Calculated properties

1. BaCaSn3 (Cmcm): r²SCAN unscreened plasma energy of free electrons 2.91 eV, least unscreened plasma energy over polarisations 1.77 eV, lowest plasmon 11.24 eV, plasmonic quality −ε1/ε2 at 633 nm 0.00, sunlight absorbed by an opaque piece 53 %, daylight through a 10 nm film 34 %
2. TaTlH2Cl8 (P-1, #2): r2SCAN+rVV10 mean Bader charge (Tl) 0.82 e, mean Bader charge (Ta) 2.62 e, mean Bader charge (H) 0.37 e, mean Bader charge (Cl) -0.52 e
3. RhSr (P63/mmc, #194): r²SCAN absorption of a small sphere in water (400 to 700 nm) 13 μm²/μm³, absorption of a small sphere in water (700 to 1350 nm) 4.2 μm²/μm³
4. LuCsSe2 (P63/mmc, #194): r2SCAN+rVV10 electron density of states mass 1.1 m_e, effective density of conduction states at 300 K 2.8e+19 per cm³, distance to the next conduction band 0.33 eV, hole mass 0.83 m_e, hole density of states mass 3.0 m_e, effective density of valence states at 300 K 1.3e+20 per cm³
5. K4Nb2S11 (Pca21): r2SCAN+rVV10 mean Bader basin volume (K) 21.2 Å³, mean Bader basin volume (Nb) 11.9 Å³, mean Bader basin volume (S) 29.4 Å³
6. Sc5Si3 (I4/mcm, #140): r²SCAN bulk modulus 89 GPa
7. Ti2ScYGe2 (P4mm, #99): r²SCAN shear modulus 61.0 GPa, Young's modulus 151 GPa, Poisson ratio 0.24, density 5.21 g/cm³, hydrostatic bulk modulus 96.5 GPa, universal anisotropy index 0.63
8. Pa2MgK2Se6 (C2/m, #12): r2SCAN+rVV10 energy of formation -1.59 eV/atom